Calculated properties

- Ti3SnB4 in Pmmm: r2SCAN meta-GGA volumetric mass density 5.45 g/cm3, E_hull (compound itself excluded from the hull) 186 meV/atom, atomization energy per atom 6.00 eV atom⁻¹, electronic DOS g(E_F) 0.30 per eV per atom
- SiP2O7 in P63/m: r2SCAN meta-GGA volumetric mass density 2.90 g/cm3, E_hull (compound itself excluded from the hull) 6 meV/atom, atomization energy per atom 5.61 eV atom⁻¹ [measured: SiP2O7 (AIII, monoclinic, P21/c): density = 3.046 g/cm³ (single crystal, X-ray density, X-ray diffraction)]